First-principles data

compound  symmetry  system  functional  remark  result
ZrTiSSe3  P1  -  DFT (LDA)  -  DOS within ~0.4 eV of EF 0.258 states/eV per atom
FeNb2S6  -  sulfur-site phosphorus (site 1 of 3) in a sheet, 1/18 substitution  r²SCAN+rVV10  doubtful: the cell's symmetry or starting geometry may have kept it from a lower structure  DOS within ~0.4 eV of EF 0.242 states/eV per atom; spin polarization ratio near the Fermi energy -32.86 %; total spin moment ms of the cell 6.927 Bohr magnetons; largest atomic spin magnetic moment 2.640 Bohr magnetons
Ti4InSnC2  P-6m2  neutral Ti-on-In antisite, 32-atom cell  HISS  -  DOS within ~0.4 eV of EF 0.348 states/eV per atom
orthorhombic V3C  #59  neutral missing vanadium atom (15-fold site), supercell of 32 atoms  DFT-PBEsol  -  DOS within ~0.4 eV of EF 0.716 states/eV per atom
hexagonal Mg2RhGa  #194  neutral rhodium-on-magnesium antisite defect, supercell of 32 atoms  MS-B86bl  -  DOS within ~0.4 eV of EF 0.455 states/eV per atom
orthorhombic WRuCoSi3  #25  -  DFT (LDA)  -  DOS within ~0.4 eV of EF 0.422 states/eV per atom
monoclinic TiVS3  #11  sulfur-site antimony (4-fold site), 1/18 substitution  DFT-PBEsol  doubtful: it relaxed to a cell whose proportions differ from the given one's by over 8%  DOS within ~0.4 eV of EF 0.605 states/eV per atom
tetragonal Fe2CrCSn  #123  -  hybrid DFT (HSE06)  -  DOS within ~0.4 eV of EF 0.281 states/eV per atom; spin polarization ratio near the Fermi energy 4.45 %; largest atomic spin magnetic moment 2.322 Bohr magnetons
triclinic Hf3Ta3NbC7  #1  carbon-site boron (site 4 of 7), 1/14 substitution  MS0  -  DOS within ~0.4 eV of EF 0.253 states/eV per atom
orthorhombic HfTiCrSi2  #65  -  SG4  -  DOS within ~0.4 eV of EF 0.583 states/eV per atom
trigonal RhNi3Se8  #164  -  DFT (LDA)  -  DOS within ~0.4 eV of EF 0.433 states/eV per atom
trigonal Zr6RhSb2  #157  -  r²SCAN+SOC  -  DOS within ~0.4 eV of EF 0.748 states/eV per atom